α-elemental tin in Fd-3m, No. 227, (1 1 1) slab, 15.1-Å-thick slab passivated with hydrogen by PBEsol -> nucleus-to-nucleus film thickness excluding hydrogen atoms 12.11 Å, shortest distance between non-H atoms 2.809 Å
diamond cubic Si in Fd-3m, (110) surface, 5.8 Å film, hydrogen-capped by PBEsol -> nucleus-to-nucleus film thickness excluding hydrogen atoms 3.807 Å, shortest distance between non-H atoms 2.341 Å
wurtzite tin monocarbide in P63mc, No. 186, (11-20) slab, 7.1-Å-thick slab passivated with hydrogen by PBEsol -> nucleus-to-nucleus film thickness excluding hydrogen atoms 5.322 Å, shortest distance between non-H atoms 2.158 Å
orthorhombic Ge2Si in Cmcm, No. 63, (0 0 1) slab, 13.1-Å-thick slab passivated with hydrogen by PBE -> nucleus-to-nucleus film thickness excluding hydrogen atoms 10.64 Å, shortest distance between non-H atoms 2.381 Å
trigonal tin germanide SnGe2 in P3m1, No. 156, (11-20) slab, 6.3-Å-thick slab passivated with hydrogen by PBEsol -> nucleus-to-nucleus film thickness excluding hydrogen atoms 4.309 Å, shortest distance between non-H atoms 2.441 Å
hexagonal-diamond Ge in P63/mmc, (11-20) surface, 10.0 Å film, hydrogen-capped by PBEsol -> nucleus-to-nucleus film thickness excluding hydrogen atoms 7.924 Å, shortest distance between non-H atoms 2.437 Å
orthorhombic ordered Si0.5Ge0.5 in Pmma, No. 51, (1 0 0) slab, 7.9-Å-thick slab passivated with hydrogen by PBE -> nucleus-to-nucleus film thickness excluding hydrogen atoms 5.941 Å, shortest distance between non-H atoms 2.360 Å
rhombohedral ordered Sn0.25Si0.25Ge0.5 in R3m, No. 160, (11-20) slab, 8.4-Å-thick slab passivated with hydrogen by PBE -> nucleus-to-nucleus film thickness excluding hydrogen atoms 6.492 Å, shortest distance between non-H atoms 2.418 Å
orthorhombic ordered Sn0.25Si0.75 in Cmcm, No. 63, (0 0 1) slab, 8.0-Å-thick slab passivated with hydrogen by r²SCAN -> nucleus-to-nucleus film thickness excluding hydrogen atoms 6.139 Å, shortest distance between non-H atoms 2.342 Å
3C-carborundum, (1 1 0) slab, 6.2-Å-thick slab passivated with hydrogen by r²SCAN -> nucleus-to-nucleus film thickness excluding hydrogen atoms 4.591 Å, shortest distance between non-H atoms 1.864 Å
hexagonal ordered Sn0.5Ge0.5 in P63mc, No. 186, (10-10) slab, 3.7-Å-thick slab passivated with hydrogen by LDA -> nucleus-to-nucleus film thickness excluding hydrogen atoms 1.176 Å, shortest distance between non-H atoms 2.590 Å
orthorhombic SnGeSi4 in Imm2, No. 44, (0 1 0) slab, 4.0-Å-thick slab passivated with hydrogen by PBEsol -> nucleus-to-nucleus film thickness excluding hydrogen atoms 2.106 Å, shortest distance between non-H atoms 2.334 Å
orthorhombic SnGe4Si in Imm2, No. 44, (0 1 0) slab, 4.1-Å-thick slab passivated with hydrogen by PBEsol -> nucleus-to-nucleus film thickness excluding hydrogen atoms 2.102 Å, shortest distance between non-H atoms 2.423 Å
hexagonal diamond (carbon), (10-10) slab, 8.7-Å-thick slab passivated with hydrogen by PBE -> nucleus-to-nucleus film thickness excluding hydrogen atoms 7.202 Å, shortest distance between non-H atoms 1.533 Å
Si3Ge2Sn in Imm2, (010) surface, 4.0 Å film, hydrogen-capped by PBEsol -> nucleus-to-nucleus film thickness excluding hydrogen atoms 2.131 Å, shortest distance between non-H atoms 2.373 Å
monoclinic ordered Ge0.4Si0.6 in C2/m, No. 12, (0 0 1) slab, 16.0-Å-thick slab passivated with hydrogen by PBEsol -> nucleus-to-nucleus film thickness excluding hydrogen atoms 15.13 Å, shortest distance between non-H atoms 2.348 Å
orthorhombic ordered Ge0.25Si0.75 in Pmma, No. 51, (1 1 0) slab, 6.9-Å-thick slab passivated with hydrogen by r²SCAN -> nucleus-to-nucleus film thickness excluding hydrogen atoms 5.376 Å, shortest distance between non-H atoms 2.336 Å
SnGe3 in C2/m, (001) surface, 21.5 Å film, hydrogen-capped by PBEsol -> nucleus-to-nucleus film thickness excluding hydrogen atoms 20.20 Å, shortest distance between non-H atoms 2.481 Å
trigonal SnSi2Ge3 in P3m1, No. 156, (11-20) slab, 4.1-Å-thick slab passivated with hydrogen by PBEsol -> nucleus-to-nucleus film thickness excluding hydrogen atoms 2.180 Å, shortest distance between non-H atoms 2.379 Å
GeSi5 in Imm2, (010) surface, 11.6 Å film, hydrogen-capped by PBEsol -> nucleus-to-nucleus film thickness excluding hydrogen atoms 9.697 Å, shortest distance between non-H atoms 2.348 Å
tetragonal Si3GeSn2 in I-4m2, No. 119, (1 0 0) slab, 4.1-Å-thick slab passivated with hydrogen by PBEsol -> nucleus-to-nucleus film thickness excluding hydrogen atoms 2.270 Å, shortest distance between non-H atoms 2.379 Å
tetragonal Si5C in I-4m2, No. 119, (1 0 0) slab, 3.6-Å-thick slab passivated with hydrogen by r²SCAN -> nucleus-to-nucleus film thickness excluding hydrogen atoms 2.772 Å, shortest distance between non-H atoms 1.897 Å
monoclinic SnGeSi in Cm, No. 8, (0 1 0) slab, 6.2-Å-thick slab passivated with hydrogen by PBEsol -> nucleus-to-nucleus film thickness excluding hydrogen atoms 4.184 Å, shortest distance between non-H atoms 2.341 Å
SnGe4 in C2/m, (100) surface, 6.1 Å film, hydrogen-capped by PBE -> nucleus-to-nucleus film thickness excluding hydrogen atoms 5.034 Å, shortest distance between non-H atoms 2.450 Å
orthorhombic tin silicide SnSi2 in Imm2, No. 44, (0 1 0) slab, 18.4-Å-thick slab passivated with hydrogen by PBEsol -> nucleus-to-nucleus film thickness excluding hydrogen atoms 16.30 Å, shortest distance between non-H atoms 2.346 Å
rhombohedral ordered Sn0.5Ge0.25Si0.25 in R3m, No. 160, (11-20) slab, 8.5-Å-thick slab passivated with hydrogen by PBEsol -> nucleus-to-nucleus film thickness excluding hydrogen atoms 6.787 Å, shortest distance between non-H atoms 2.424 Å
monoclinic ordered Ge0.8Si0.2 in C2/m, No. 12, (1 0 0) slab, 5.7-Å-thick slab passivated with hydrogen by PBEsol -> nucleus-to-nucleus film thickness excluding hydrogen atoms 4.548 Å, shortest distance between non-H atoms 2.388 Å
hexagonal ordered Ge0.75Si0.25 in P63mc, No. 186, (10-10) slab, 7.0-Å-thick slab passivated with hydrogen by PBE -> nucleus-to-nucleus film thickness excluding hydrogen atoms 5.732 Å, shortest distance between non-H atoms 2.417 Å
trigonal ordered Si0.5Ge0.25Sn0.25 in P3m1, No. 156, (11-20) slab, 4.1-Å-thick slab passivated with hydrogen by r²SCAN -> nucleus-to-nucleus film thickness excluding hydrogen atoms 2.131 Å, shortest distance between non-H atoms 2.381 Å
trigonal GeSi2 in P3m1, No. 156, (11-20) slab, 3.9-Å-thick slab passivated with hydrogen by PBEsol -> nucleus-to-nucleus film thickness excluding hydrogen atoms 1.947 Å, shortest distance between non-H atoms 2.342 Å
orthorhombic Ge5Si in Imm2, No. 44, (1 0 0) slab, 4.0-Å-thick slab passivated with hydrogen by PBEsol -> nucleus-to-nucleus film thickness excluding hydrogen atoms 1.943 Å, shortest distance between non-H atoms 2.383 Å
SiSn in R-3m, (0001) surface, 6.9 Å film, hydrogen-capped by LDA -> nucleus-to-nucleus film thickness excluding hydrogen atoms 3.985 Å, shortest distance between non-H atoms 2.329 Å